{"compound": "pyrite-type RuS2", "space_group": "Pa-3", "system": "(110) surface, 3.9 Å film", "method": "DFT (PBEsol)", "surface energy γ [J/m²]": 1.95}
{"compound": "InGa₄N₂As₃ (112̄0) surface", "space_group": "R3m, No. 160", "system": "film thickness 5.6 Å", "method": "DFT-LDA", "remark": "doubtful: it includes the strain energy of another functional's geometry", "surface energy γ [J/m²]": 0.55}
{"compound": "Mg3La4Sc", "space_group": "P4/mmm", "system": "(110) surface, 8.2 Å film", "method": "DFT (PBEsol)", "surface energy γ [J/m²]": 0.91}
{"compound": "TiIr3", "space_group": "P63/mmc", "system": "(0001) surface, 8.8 Å film", "method": "r2SCAN+SOC", "surface energy γ [J/m²]": 2.54}
{"compound": "HgZn₃Te₄ (010) surface", "space_group": "Cm, No. 8", "system": "film thickness 8.7 Å", "method": "HSE06 hybrid DFT", "surface energy γ [J/m²]": 0.21}
{"compound": "GaAlPSb (010) surface", "space_group": "Cm, No. 8", "system": "film thickness 8.2 Å", "method": "MACE-MPA-0 (machine-learned potential)", "surface energy γ [J/m²]": 0.45}
{"compound": "PbO₂ (110) surface", "space_group": "C2/m, No. 12", "system": "film thickness 8.8 Å", "method": "TM", "remark": "doubtful: it includes the strain energy of another functional's geometry", "surface energy γ [J/m²]": 1.13}
{"compound": "BaSr (101̄0) surface", "space_group": "P3̄m1, No. 164", "system": "film thickness 7.4 Å", "method": "r2SCAN+SOC", "surface energy γ [J/m²]": 0.35}
{"compound": "Ag4CuIn", "space_group": "Amm2", "system": "(010) surface, 8.8 Å film", "method": "r2SCAN meta-GGA", "surface energy γ [J/m²]": 0.86}
{"compound": "Zr₃PdZn₂ (110) surface", "space_group": "P4/mmm, No. 123", "system": "film thickness 9.4 Å", "method": "HSE06 hybrid DFT", "remark": "doubtful: it includes the strain energy of another functional's geometry", "surface energy γ [J/m²]": 1.73}
{"compound": "Au4Cu4Sn", "space_group": "I4/m", "system": "(001) surface, 4.3 Å film", "method": "DFT (PBEsol)", "surface energy γ [J/m²]": 1.12}
{"compound": "Co₃PtNi₂ (100) surface", "space_group": "C2/m, No. 12", "system": "film thickness 11.4 Å", "method": "r2SCAN meta-GGA", "surface energy γ [J/m²]": 2.16}
{"compound": "Ge₆SiC (112̄0) surface", "space_group": "R3m, No. 160", "system": "film thickness 3.8 Å", "method": "rev-vdW-DF2", "remark": "doubtful: it includes the strain energy of another functional's geometry", "surface energy γ [J/m²]": 0.68}
{"compound": "Zr₂Pt₃Si₄ (110) surface", "space_group": "Cmce, No. 64", "system": "film thickness 10.1 Å", "method": "HSE06 hybrid DFT", "remark": "doubtful: it includes the strain energy of another functional's geometry", "surface energy γ [J/m²]": 1.54}
{"compound": "Nb₈In (110) surface", "space_group": "I4/mmm, No. 139", "system": "film thickness 20.8 Å", "method": "HSE06 hybrid DFT", "remark": "doubtful: it includes the strain energy of another functional's geometry", "surface energy γ [J/m²]": 2.68}
{"compound": "La3NTeSe", "space_group": "P21/m", "system": "(110) surface, 11.4 Å film", "method": "PET-OMat-S (machine-learned potential)", "surface energy γ [J/m²]": 0.60}